1. triclinic C₁₁H₁₈N₆ (space group P1̄): r2SCAN+rVV10 shifted to the HSE06 gap photon energy at which the direct absorption coefficient reaches 1 μm⁻¹ 5.92 eV, calculated onset–gap separation (E_onset − E_gap) 0.06 eV, photon energy at which the direct absorption coefficient reaches 10 μm⁻¹ 6.10 eV, α_direct at λ = 589 nm 0.00 per μm, ideal PCE at 0.5 μm absorber thickness (direct transitions only) 0.0 %